Computed values

We ran LDA on r²SCAN+rVV10 geometries on a slab model of the tetragonal Hf₀.₅Zr₀.₅O₂ (101) surface (P42/nmc, free-standing, 6 cation layers) (indexed on a 3.6 × 3.6 × 5.2 Å cell, Hf and Zr in alternate planes, with 2 H2O taken up on each face, doped with 1 Ti for Hf per 45 Å² cell, dopants in the second cation layer at the face with the higher vacuum level before doping) (remark: the same calculation in r2SCAN+rVV10 missed its lab check; the doped film is only metastable with the dopants in the middle) and found that its energy change on moving Ti from the slab centre to this site (negative if favourable) is -0.089 eV per Ti.